First-principles data

When amorphous SiO2/largely crystalline HfO2 with an oxide layer of 3.6×10¹⁴ cations/cm², of which 50% are Li and 50% are Sn is calculated with r²SCAN with HSE06's opening (remark: a learned potential made the glass; this method failed its lab check), the calculated VBM-to-CBM gap of the slab is 4.181 eV.
We ran r²SCAN with HSE06's opening on a-SiO2/largely crystalline HfO2 with a dipole layer of mixed oxide, 75% Li plus 25% Pb (remark: a learned potential made the glass) and found that its calculated VBM-to-CBM gap of the slab is 4.590 eV.
We ran r²SCAN with HSE06's opening on a-SiO2/largely crystalline HfO2 with a dipole layer of mixed oxide, 75% U plus 25% Te (remark: a learned potential made the glass) and found that its calculated VBM-to-CBM gap of the slab is 2.669 eV.
When a-SiO2/largely crystalline HfO2 with a dipole layer of mixed oxide, 50% Al plus 50% Sn is calculated with r²SCAN with HSE06's opening (remark: a learned potential made the glass), the calculated VBM-to-CBM gap of the slab is 3.800 eV.
When a-SiO2/largely crystalline HfO2 with a dipole layer of mixed oxide, 75% Ge plus 25% Ca is calculated with r²SCAN with HSE06's opening (remark: a learned potential made the glass), the calculated VBM-to-CBM gap of the slab is 4.622 eV.
When amorphous SiO2/largely crystalline HfO2 with an oxide layer of 75% Mg and 25% B is calculated with r²SCAN with HSE06's opening (remark: a learned potential made the glass), the calculated VBM-to-CBM gap of the slab is 4.902 eV.
We ran r²SCAN with HSE06's opening on a-SiO2/largely crystalline HfO2 with a dipole layer of mixed oxide, 75% Ta plus 25% Ce (remark: a learned potential made the glass) and found that its calculated VBM-to-CBM gap of the slab is 2.810 eV.
When a-SiO2/largely crystalline HfO2 with a dipole layer of mixed oxide, 50% B plus 50% V is calculated with r²SCAN with HSE06's opening (remark: a learned potential made the glass), the calculated VBM-to-CBM gap of the slab is 3.196 eV.
We ran r²SCAN with HSE06's opening on a-SiO2/largely crystalline HfO2 with a dipole layer of mixed oxide, 50% P plus 50% Y (remark: a learned potential made the glass) and found that its calculated VBM-to-CBM gap of the slab is 4.887 eV.
When amorphous SiO2/largely crystalline HfO2 with an oxide layer of 75% Dy and 25% La is calculated with r²SCAN with HSE06's opening (remark: a learned potential made the glass; 4f levels left out), the calculated VBM-to-CBM gap of the slab is 5.001 eV.
When a-SiO2/largely crystalline HfO2 with a dipole layer of mixed oxide, 50% La plus 50% Mg is calculated with r²SCAN with HSE06's opening (remark: a learned potential made the glass), the calculated VBM-to-CBM gap of the slab is 4.962 eV.
When a-SiO2/largely crystalline HfO2 with a dipole layer of mixed oxide, 75% Na plus 25% Dy is calculated with r²SCAN with HSE06's opening (remark: a learned potential made the glass; 4f levels left out), the calculated VBM-to-CBM gap of the slab is 4.610 eV.
When amorphous SiO2/largely crystalline HfO2 with an oxide layer of 75% Nb and 25% La is calculated with r²SCAN with HSE06's opening (remark: a learned potential made the glass), the calculated VBM-to-CBM gap of the slab is 4.248 eV.
When amorphous SiO2/largely crystalline HfO2 with an oxide layer of 50% Na and 50% Zr is calculated with r²SCAN with HSE06's opening (remark: a learned potential made the glass), the calculated VBM-to-CBM gap of the slab is 4.829 eV.
When amorphous SiO2/largely crystalline HfO2 with an oxide layer of 50% Dy and 50% Zr, at 3.6×10¹⁴ cations/cm² is calculated with r²SCAN with HSE06's opening (remark: a learned potential made the glass; this method failed its lab check; 4f levels left out), the calculated VBM-to-CBM gap of the slab is 5.129 eV.
We ran r²SCAN with HSE06's opening on amorphous SiO2/largely crystalline HfO2 with an oxide layer of 75% C and 25% Ag (remark: a learned potential made the glass) and found that its calculated VBM-to-CBM gap of the slab is 3.996 eV.
We ran r²SCAN with HSE06's opening on amorphous SiO2/largely crystalline HfO2 with an oxide layer of 50% Be and 50% V (remark: a learned potential made the glass) and found that its calculated VBM-to-CBM gap of the slab is 3.040 eV.
When a-SiO2/largely crystalline HfO2 with a dipole layer of mixed oxide, 50% Be plus 50% Zr is calculated with r²SCAN with HSE06's opening (remark: a learned potential made the glass), the calculated VBM-to-CBM gap of the slab is 5.063 eV.
When an a-SiO2/largely crystalline HfO2 stack with a dipole layer of EuO_x, 3.6×10¹⁴ cations cm⁻² is calculated with r²SCAN with HSE06's opening (remark: a learned potential made the glass; this method failed its lab check; 4f levels left out), the calculated VBM-to-CBM gap of the slab is 5.070 eV.
We ran r²SCAN with HSE06's opening on amorphous SiO2/largely crystalline HfO2 with an oxide layer of 75% Ta and 25% Sr (remark: a learned potential made the glass) and found that its calculated VBM-to-CBM gap of the slab is 4.748 eV.
We ran r²SCAN with HSE06's opening on a-SiO2/largely crystalline HfO2 with a dipole layer of mixed oxide, 50% B plus 50% Ca (remark: a learned potential made the glass) and found that its calculated VBM-to-CBM gap of the slab is 4.931 eV.
When a-SiO2/largely crystalline HfO2 with a dipole layer of mixed oxide, 75% Na plus 25% In is calculated with r²SCAN with HSE06's opening (remark: a learned potential made the glass), the calculated VBM-to-CBM gap of the slab is 4.231 eV.
When amorphous SiO2/largely crystalline HfO2 with an oxide layer of 50% Ga and 50% Sn, at 3.6×10¹⁴ cations/cm² is calculated with r²SCAN with HSE06's opening (remark: a learned potential made the glass; this method failed its lab check), the calculated VBM-to-CBM gap of the slab is 4.222 eV.
We ran r²SCAN with HSE06's opening on a-SiO2/largely crystalline HfO2 with a dipole layer of mixed oxide, 50% Gd plus 50% La (remark: a learned potential made the glass; 4f levels left out) and found that its calculated VBM-to-CBM gap of the slab is 5.041 eV.
We ran r²SCAN with HSE06's opening on amorphous SiO2/largely crystalline HfO2 with an oxide layer of 75% Mg and 25% Ca (remark: a learned potential made the glass) and found that its calculated VBM-to-CBM gap of the slab is 4.943 eV.